| formula | case | functional | remark | result |
|---|---|---|---|---|
| rhombohedral BaSiF₆(11-20)/α-Mg₃Sb₂(0001) heterointerface | - | r2SCAN+rVV10 with HSE06 band edges | - | valence band step from Mg₃Sb₂ to BaSiF₆ -7.21 eV; conduction band step from Mg₃Sb₂ to BaSiF₆ 2.59 eV |
| substitutional Ge on the Ga site at the As-terminated ErAs(001)/GaAs(001) interface | 1.56×10¹⁴ cm⁻² | HSE | the Fermi level reaches a band edge; a lone dopant may differ; an idealized interface; the same calculation in r2SCAN failed its lab check on Si and Ge | electron Schottky barrier height 0.77 eV; hole Schottky barrier height 0.58 eV |
| Fm-3m Pt(111) on P4bm Ba2TiSi2O8(100) | - | r2SCAN+rVV10 | this method failed a lab check: work of separation | ideal work of separation (W_sep) 0.87 J/m^2 |
| crystalline Ti/Al₂O₃ interface, interfacial oxygen 2 nm⁻² | - | r²SCAN | a learned potential made the glass | metal work function after separation from the dielectric 3.911 eV; rigid work of separation 3.781 J/m^2 |